Calculated properties

Q: What does LAK + Boltzmann transport with a constant mean free path give for Lu3Ir3Ga8 (Immm) (r2SCAN structure, axes a < b < c) (remark: the same calculation in r2SCAN missed its lab check; the mean Hall coefficient's sign depends on the scattering that is assumed; so anisotropic that a polycrystal's value can lie far from the mean)?
A: The weak-field ordinary Hall coefficient at 295 K with the magnetic field along the a axis is -2.86 ×10⁻¹⁰ m³/C, the ordinary Hall coefficient R_0 at 295 K in a weak field parallel to b (negative for electron-like carriers) is 3.89 ×10⁻¹⁰ m³/C, the ordinary weak-field Hall coefficient at 295 K with the field along the c axis (negative for electron-like carriers) is 1.63 ×10⁻¹⁰ m³/C and the ordinary Hall coefficient R_0 in the weak-field limit at 295 K, averaged over directions (negative for electron-like carriers) is 0.885 ×10⁻¹⁰ m³/C.

Task: estimate the r2SCAN + Boltzmann transport with a constant mean free path result for Ca3Ni7B2 (R-3m) (after r2SCAN structural relaxation) (remark: this method missed its lab check; the bands' parts of the mean Hall coefficient nearly cancel, so unequal scattering could change even its sign; so anisotropic that a polycrystal's value can lie far from the mean).
Answer: weak-field ordinary Hall coefficient at 295 K with the magnetic field along the a axis -12.3 ×10⁻¹⁰ m³/C, ordinary weak-field Hall coefficient at 295 K with the field along the c axis (negative for electron-like carriers) 0.394 ×10⁻¹⁰ m³/C and ordinary Hall coefficient R_0 in the weak-field limit at 295 K, averaged over directions (negative for electron-like carriers) -8.05 ×10⁻¹⁰ m³/C

Q: What does PBEsol + Boltzmann transport with a constant relaxation time give for Ba5Sn3 (I4/mcm) (after r2SCAN structural relaxation) (remark: the same calculation in r2SCAN missed its lab check on Hall coefficients for a constant mean free path; so anisotropic that a polycrystal's value can lie far from the mean)?
A: The weak-field ordinary Hall coefficient at 295 K with the magnetic field along the a axis is -54.4 ×10⁻¹⁰ m³/C, the ordinary weak-field Hall coefficient at 295 K with the field along the c axis (negative for electron-like carriers) is 86.9 ×10⁻¹⁰ m³/C and the ordinary Hall coefficient R_0 in the weak-field limit at 295 K, averaged over directions (negative for electron-like carriers) is -7.33 ×10⁻¹⁰ m³/C.

Q: What does PBEsol + Boltzmann transport with a constant mean free path give for SrPd2P2 (I4/mmm) (after r2SCAN structural relaxation) (remark: the same calculation in r2SCAN missed its lab check; the mean Hall coefficient's sign depends on the scattering that is assumed)?
A: The weak-field ordinary Hall coefficient at 295 K with the magnetic field along the a axis is 0.087 ×10⁻¹⁰ m³/C, the ordinary weak-field Hall coefficient at 295 K with the field along the c axis (negative for electron-like carriers) is 0.395 ×10⁻¹⁰ m³/C and the ordinary Hall coefficient R_0 in the weak-field limit at 295 K, averaged over directions (negative for electron-like carriers) is 0.189 ×10⁻¹⁰ m³/C.

Q: What does r2SCAN + Boltzmann transport with a constant relaxation time give for YNiGa4 (Cmcm) (at the r2SCAN equilibrium geometry, lattice constants ordered a < c < b) (remark: this method missed its lab check on Hall coefficients for a constant mean free path)?
A: The weak-field ordinary Hall coefficient at 295 K with the magnetic field along the a axis is 1.59 ×10⁻¹⁰ m³/C, the ordinary Hall coefficient R_0 at 295 K in a weak field parallel to b (negative for electron-like carriers) is 2.18 ×10⁻¹⁰ m³/C, the ordinary weak-field Hall coefficient at 295 K with the field along the c axis (negative for electron-like carriers) is 2.34 ×10⁻¹⁰ m³/C and the ordinary Hall coefficient R_0 in the weak-field limit at 295 K, averaged over directions (negative for electron-like carriers) is 2.04 ×10⁻¹⁰ m³/C.

Task: estimate the PBEsol + Boltzmann transport with a constant relaxation time result for Hf2Au (I4/mmm) (after r2SCAN structural relaxation) (remark: the same calculation in r2SCAN missed its lab check on Hall coefficients for a constant mean free path).
Answer: weak-field ordinary Hall coefficient at 295 K with the magnetic field along the a axis 8.39 ×10⁻¹⁰ m³/C, ordinary weak-field Hall coefficient at 295 K with the field along the c axis (negative for electron-like carriers) 1.90 ×10⁻¹⁰ m³/C and ordinary Hall coefficient R_0 in the weak-field limit at 295 K, averaged over directions (negative for electron-like carriers) 6.23 ×10⁻¹⁰ m³/C

Q: What does PBEsol + Boltzmann transport with a constant relaxation time give for WC-type zirconium monotelluride (after r2SCAN structural relaxation) (remark: the same calculation in r2SCAN missed its lab check on Hall coefficients for a constant mean free path; its Fermi surface is small, so slight doping could change this greatly; a component's sign depends on the scattering that is assumed)?
A: The weak-field ordinary Hall coefficient at 295 K with the magnetic field along the a axis is 560 ×10⁻¹⁰ m³/C, the ordinary weak-field Hall coefficient at 295 K with the field along the c axis (negative for electron-like carriers) is 200 ×10⁻¹⁰ m³/C and the ordinary Hall coefficient R_0 in the weak-field limit at 295 K, averaged over directions (negative for electron-like carriers) is 440 ×10⁻¹⁰ m³/C.

Task: estimate the r2SCAN + Boltzmann transport with a constant mean free path result for CaAu2Si2 (I4/mmm) (after r2SCAN structural relaxation) (remark: this method missed its lab check; the bands' parts of the mean Hall coefficient nearly cancel, so unequal scattering could change even its sign).
Answer: weak-field ordinary Hall coefficient at 295 K with the magnetic field along the a axis -0.331 ×10⁻¹⁰ m³/C, ordinary weak-field Hall coefficient at 295 K with the field along the c axis (negative for electron-like carriers) -0.389 ×10⁻¹⁰ m³/C and ordinary Hall coefficient R_0 in the weak-field limit at 295 K, averaged over directions (negative for electron-like carriers) -0.351 ×10⁻¹⁰ m³/C

Q: What does r2SCAN + Boltzmann transport with electron-phonon scattering give for LiPd2Sn (Fm-3m) (remark: this method missed its lab check on Hall coefficients for a constant mean free path; the lattice has imaginary phonons at 295 K in one or more functionals; the phonons aren't converged)?
A: The weak-field ordinary Hall coefficient at 295 K is 0.559 ×10⁻¹⁰ m³/C and the Hall mobility limited by electron-phonon scattering at T = 295 K is 6.2 cm²/Vs.

Task: estimate the HSE06 + Boltzmann transport with a constant relaxation time result for titanium monoboride (TiB) (Pnma) (r2SCAN-relaxed structure, b < c < a) (remark: the same calculation in r2SCAN missed its lab check on Hall coefficients for a constant mean free path; so anisotropic that a polycrystal's value can lie far from the mean).
Answer: weak-field ordinary Hall coefficient at 295 K with the magnetic field along the a axis 0.277 ×10⁻¹⁰ m³/C, ordinary Hall coefficient R_0 at 295 K in a weak field parallel to b (negative for electron-like carriers) 2.20 ×10⁻¹⁰ m³/C, ordinary weak-field Hall coefficient at 295 K with the field along the c axis (negative for electron-like carriers) 0.525 ×10⁻¹⁰ m³/C and ordinary Hall coefficient R_0 in the weak-field limit at 295 K, averaged over directions (negative for electron-like carriers) 1.00 ×10⁻¹⁰ m³/C

Q: What does r2SCAN + Boltzmann transport with a constant mean free path give for V3Zn2N (P4132) (after r2SCAN structural relaxation) (remark: this method missed its lab check)?
A: The weak-field ordinary Hall coefficient at 295 K is -20.9 ×10⁻¹⁰ m³/C.

Q: What does PBEsol + Boltzmann transport with a constant mean free path give for barium metal (Ba) (Cmcm) (at the r2SCAN equilibrium geometry, lattice constants ordered a < c < b) (remark: the same calculation in r2SCAN missed its lab check; the structure isn't fully relaxed; the lattice has imaginary phonons at 295 K in one or more functionals)?
A: The weak-field ordinary Hall coefficient at 295 K with the magnetic field along the a axis is 0.872 ×10⁻¹⁰ m³/C, the ordinary Hall coefficient R_0 at 295 K in a weak field parallel to b (negative for electron-like carriers) is 8.79 ×10⁻¹⁰ m³/C, the ordinary weak-field Hall coefficient at 295 K with the field along the c axis (negative for electron-like carriers) is 26.1 ×10⁻¹⁰ m³/C and the ordinary Hall coefficient R_0 in the weak-field limit at 295 K, averaged over directions (negative for electron-like carriers) is 11.9 ×10⁻¹⁰ m³/C.

Task: estimate the HSE06 + Boltzmann transport with a constant relaxation time result for YPd2Si2 (I4/mmm) (after r2SCAN structural relaxation) (remark: the same calculation in r2SCAN missed its lab check on Hall coefficients for a constant mean free path).
Answer: weak-field ordinary Hall coefficient at 295 K with the magnetic field along the a axis 0.757 ×10⁻¹⁰ m³/C, ordinary weak-field Hall coefficient at 295 K with the field along the c axis (negative for electron-like carriers) -1.06 ×10⁻¹⁰ m³/C and ordinary Hall coefficient R_0 in the weak-field limit at 295 K, averaged over directions (negative for electron-like carriers) 0.153 ×10⁻¹⁰ m³/C

Q: What does LAK + Boltzmann transport with a constant mean free path give for orthorhombic dinickel germanide (r2SCAN-relaxed structure, b < a < c) (remark: the same calculation in r2SCAN missed its lab check; the mean Hall coefficient's sign depends on the scattering that is assumed)?
A: The weak-field ordinary Hall coefficient at 295 K with the magnetic field along the a axis is -0.359 ×10⁻¹⁰ m³/C, the ordinary Hall coefficient R_0 at 295 K in a weak field parallel to b (negative for electron-like carriers) is -2.03 ×10⁻¹⁰ m³/C, the ordinary weak-field Hall coefficient at 295 K with the field along the c axis (negative for electron-like carriers) is -0.045 ×10⁻¹⁰ m³/C and the ordinary Hall coefficient R_0 in the weak-field limit at 295 K, averaged over directions (negative for electron-like carriers) is -0.810 ×10⁻¹⁰ m³/C.

Q: What does LAK + Boltzmann transport with a constant mean free path give for L12 ZrPt3 (Pm-3m) (after r2SCAN structural relaxation) (remark: the same calculation in r2SCAN missed its lab check; the mean Hall coefficient's sign depends on the scattering that is assumed)?
A: The weak-field ordinary Hall coefficient at 295 K is -30.6 ×10⁻¹⁰ m³/C.

Task: estimate the r2SCAN + Boltzmann transport with a constant mean free path result for NiRhP (P-62m) (r2SCAN structure) (remark: this method missed its lab check; the mean Hall coefficient's sign depends on the scattering that is assumed).
Answer: weak-field ordinary Hall coefficient at 295 K with the magnetic field along the a axis 5.12 ×10⁻¹⁰ m³/C, ordinary weak-field Hall coefficient at 295 K with the field along the c axis (negative for electron-like carriers) 1.53 ×10⁻¹⁰ m³/C and ordinary Hall coefficient R_0 in the weak-field limit at 295 K, averaged over directions (negative for electron-like carriers) 3.92 ×10⁻¹⁰ m³/C

Q: What does PBEsol + Boltzmann transport with a constant relaxation time give for La3Pd4 (R-3) (after r2SCAN structural relaxation) (remark: the same calculation in r2SCAN missed its lab check on Hall coefficients for a constant mean free path; the mean Hall coefficient's sign depends on the scattering that is assumed; so anisotropic that a polycrystal's value can lie far from the mean)?
A: The weak-field ordinary Hall coefficient at 295 K with the magnetic field along the a axis is 1.02 ×10⁻¹⁰ m³/C, the ordinary weak-field Hall coefficient at 295 K with the field along the c axis (negative for electron-like carriers) is 6.85 ×10⁻¹⁰ m³/C and the ordinary Hall coefficient R_0 in the weak-field limit at 295 K, averaged over directions (negative for electron-like carriers) is 2.96 ×10⁻¹⁰ m³/C.

Q: What does LAK + Boltzmann transport with a constant mean free path give for Ca3Cu2Al7 (R-3m) (after r2SCAN structural relaxation) (remark: the same calculation in r2SCAN missed its lab check)?
A: The weak-field ordinary Hall coefficient at 295 K with the magnetic field along the a axis is 1.12 ×10⁻¹⁰ m³/C, the ordinary weak-field Hall coefficient at 295 K with the field along the c axis (negative for electron-like carriers) is 2.30 ×10⁻¹⁰ m³/C and the ordinary Hall coefficient R_0 in the weak-field limit at 295 K, averaged over directions (negative for electron-like carriers) is 1.51 ×10⁻¹⁰ m³/C.

Q: What does r2SCAN + Boltzmann transport with a constant relaxation time give for HfNiAl (P-62m) (r2SCAN structure) (remark: this method missed its lab check on Hall coefficients for a constant mean free path; so anisotropic that a polycrystal's value can lie far from the mean)?
A: The weak-field ordinary Hall coefficient at 295 K with the magnetic field along the a axis is 0.534 ×10⁻¹⁰ m³/C, the ordinary weak-field Hall coefficient at 295 K with the field along the c axis (negative for electron-like carriers) is 69.7 ×10⁻¹⁰ m³/C and the ordinary Hall coefficient R_0 in the weak-field limit at 295 K, averaged over directions (negative for electron-like carriers) is 23.6 ×10⁻¹⁰ m³/C.

Q: What does RPBE + Boltzmann transport with electron-phonon scattering give for VIr3 (Pm-3m) (remark: the same calculation in r2SCAN missed its lab check on Hall coefficients for a constant mean free path)?
A: The weak-field ordinary Hall coefficient at 295 K is 3.28 ×10⁻¹⁰ m³/C and the Hall mobility limited by electron-phonon scattering at T = 295 K is 26 cm²/Vs.

Task: estimate the LAK + Boltzmann transport with a constant relaxation time result for ZrPtGa (P-62m) (r2SCAN structure) (remark: the same calculation in r2SCAN missed its lab check on Hall coefficients for a constant mean free path; so anisotropic that a polycrystal's value can lie far from the mean; numerically unsure, as it hardly conducts in one direction).
Answer: weak-field ordinary Hall coefficient at 295 K with the magnetic field along the a axis 2.92 ×10⁻¹⁰ m³/C, ordinary weak-field Hall coefficient at 295 K with the field along the c axis (negative for electron-like carriers) -30.9 ×10⁻¹⁰ m³/C and ordinary Hall coefficient R_0 in the weak-field limit at 295 K, averaged over directions (negative for electron-like carriers) -8.36 ×10⁻¹⁰ m³/C

Q: What does LAK + Boltzmann transport with a constant relaxation time give for La3Sn5 (Cmcm) (r2SCAN-relaxed structure, b < a < c) (remark: the same calculation in r2SCAN missed its lab check on Hall coefficients for a constant mean free path)?
A: The weak-field ordinary Hall coefficient at 295 K with the magnetic field along the a axis is -6.39 ×10⁻¹⁰ m³/C, the ordinary Hall coefficient R_0 at 295 K in a weak field parallel to b (negative for electron-like carriers) is -13.6 ×10⁻¹⁰ m³/C, the ordinary weak-field Hall coefficient at 295 K with the field along the c axis (negative for electron-like carriers) is -5.39 ×10⁻¹⁰ m³/C and the ordinary Hall coefficient R_0 in the weak-field limit at 295 K, averaged over directions (negative for electron-like carriers) is -8.46 ×10⁻¹⁰ m³/C.

Task: estimate the r2SCAN + Boltzmann transport with a constant mean free path result for Y4Rh9Si5 (R-3m) (after r2SCAN structural relaxation) (remark: this method missed its lab check; so anisotropic that a polycrystal's value can lie far from the mean).
Answer: weak-field ordinary Hall coefficient at 295 K with the magnetic field along the a axis 3.71 ×10⁻¹⁰ m³/C, ordinary weak-field Hall coefficient at 295 K with the field along the c axis (negative for electron-like carriers) 7.26 ×10⁻¹⁰ m³/C and ordinary Hall coefficient R_0 in the weak-field limit at 295 K, averaged over directions (negative for electron-like carriers) 4.89 ×10⁻¹⁰ m³/C

Q: What does r2SCAN + Boltzmann transport with a constant mean free path give for Li9Al4 (C2/m) (r2SCAN structure, axes b < c < a) (remark: this method missed its lab check; a component's sign depends on the scattering that is assumed; the bands' parts of the mean Hall coefficient nearly cancel, so unequal scattering could change even its sign)?
A: The ordinary Hall coefficient R_0 in the weak-field limit at 295 K, averaged over directions (negative for electron-like carriers) is -0.460 ×10⁻¹⁰ m³/C.

Task: estimate the r2SCAN + Boltzmann transport with a constant relaxation time result for ScAuSi (P-6m2) (r2SCAN structure) (remark: this method missed its lab check on Hall coefficients for a constant mean free path; a component's sign depends on the scattering that is assumed).
Answer: weak-field ordinary Hall coefficient at 295 K with the magnetic field along the a axis 73.4 ×10⁻¹⁰ m³/C, ordinary weak-field Hall coefficient at 295 K with the field along the c axis (negative for electron-like carriers) 180 ×10⁻¹⁰ m³/C and ordinary Hall coefficient R_0 in the weak-field limit at 295 K, averaged over directions (negative for electron-like carriers) 109 ×10⁻¹⁰ m³/C

Task: estimate the PBEsol + Boltzmann transport with a constant relaxation time result for ZrCd (P4/nmm) (r2SCAN structure) (remark: the same calculation in r2SCAN missed its lab check on Hall coefficients for a constant mean free path; a component's sign depends on the scattering that is assumed).
Answer: weak-field ordinary Hall coefficient at 295 K with the magnetic field along the a axis 5.61 ×10⁻¹⁰ m³/C, ordinary weak-field Hall coefficient at 295 K with the field along the c axis (negative for electron-like carriers) 0.500 ×10⁻¹⁰ m³/C and ordinary Hall coefficient R_0 in the weak-field limit at 295 K, averaged over directions (negative for electron-like carriers) 3.90 ×10⁻¹⁰ m³/C

Task: estimate the HSE06 + Boltzmann transport with a constant relaxation time result for Ca5Hg3 (I4/mcm) (after r2SCAN structural relaxation) (remark: the same calculation in r2SCAN missed its lab check on Hall coefficients for a constant mean free path).
Answer: weak-field ordinary Hall coefficient at 295 K with the magnetic field along the a axis -1.82 ×10⁻¹⁰ m³/C, ordinary weak-field Hall coefficient at 295 K with the field along the c axis (negative for electron-like carriers) -3.65 ×10⁻¹⁰ m³/C and ordinary Hall coefficient R_0 in the weak-field limit at 295 K, averaged over directions (negative for electron-like carriers) -2.43 ×10⁻¹⁰ m³/C

Q: What does HSE06 + Boltzmann transport with a constant relaxation time give for Sr10Al4Si6O (Immm) (r2SCAN-relaxed structure, a < b < c) (remark: the same calculation in r2SCAN missed its lab check on Hall coefficients for a constant mean free path; the mean Hall coefficient's sign depends on the scattering that is assumed; so anisotropic that a polycrystal's value can lie far from the mean; numerically unsure, as it hardly conducts in one direction)?
A: The weak-field ordinary Hall coefficient at 295 K with the magnetic field along the a axis is -391 ×10⁻¹⁰ m³/C, the ordinary Hall coefficient R_0 at 295 K in a weak field parallel to b (negative for electron-like carriers) is -30.3 ×10⁻¹⁰ m³/C, the ordinary weak-field Hall coefficient at 295 K with the field along the c axis (negative for electron-like carriers) is -20.8 ×10⁻¹⁰ m³/C and the ordinary Hall coefficient R_0 in the weak-field limit at 295 K, averaged over directions (negative for electron-like carriers) is -147 ×10⁻¹⁰ m³/C.

Task: estimate the r2SCAN+SOC + Boltzmann transport with a constant relaxation time result for CrB-type zirconium monosilicide (structure optimized with r2SCAN, axes chosen so that b > a > c) (remark: the same calculation in r2SCAN missed its lab check on Hall coefficients for a constant mean free path; a component's sign depends on the scattering that is assumed).
Answer: weak-field ordinary Hall coefficient at 295 K with the magnetic field along the a axis -10.8 ×10⁻¹⁰ m³/C, ordinary Hall coefficient R_0 at 295 K in a weak field parallel to b (negative for electron-like carriers) -1.91 ×10⁻¹⁰ m³/C, ordinary weak-field Hall coefficient at 295 K with the field along the c axis (negative for electron-like carriers) -21.0 ×10⁻¹⁰ m³/C and ordinary Hall coefficient R_0 in the weak-field limit at 295 K, averaged over directions (negative for electron-like carriers) -11.2 ×10⁻¹⁰ m³/C

Q: What does r2SCAN+SOC + Boltzmann transport with a constant mean free path give for SrAu2In2 (Pnma) (r2SCAN-relaxed structure, b < a < c) (remark: the same calculation in r2SCAN missed its lab check)?
A: The weak-field ordinary Hall coefficient at 295 K with the magnetic field along the a axis is -0.697 ×10⁻¹⁰ m³/C, the ordinary Hall coefficient R_0 at 295 K in a weak field parallel to b (negative for electron-like carriers) is 1.04 ×10⁻¹⁰ m³/C, the ordinary weak-field Hall coefficient at 295 K with the field along the c axis (negative for electron-like carriers) is 0.767 ×10⁻¹⁰ m³/C and the ordinary Hall coefficient R_0 in the weak-field limit at 295 K, averaged over directions (negative for electron-like carriers) is 0.371 ×10⁻¹⁰ m³/C.

Q: What does PBEsol + Boltzmann transport with a constant relaxation time give for Pt2Si3 (P63/mmc) (after r2SCAN structural relaxation) (remark: the same calculation in r2SCAN missed its lab check on Hall coefficients for a constant mean free path)?
A: The weak-field ordinary Hall coefficient at 295 K with the magnetic field along the a axis is 3.70 ×10⁻¹⁰ m³/C, the ordinary weak-field Hall coefficient at 295 K with the field along the c axis (negative for electron-like carriers) is 1.40 ×10⁻¹⁰ m³/C and the ordinary Hall coefficient R_0 in the weak-field limit at 295 K, averaged over directions (negative for electron-like carriers) is 2.93 ×10⁻¹⁰ m³/C.

Task: estimate the LAK + Boltzmann transport with a constant mean free path result for Heusler ScPd2Ga (after r2SCAN structural relaxation) (remark: the same calculation in r2SCAN missed its lab check; the lattice has imaginary phonons at 295 K in one or more functionals).
Answer: weak-field ordinary Hall coefficient at 295 K 1.01 ×10⁻¹⁰ m³/C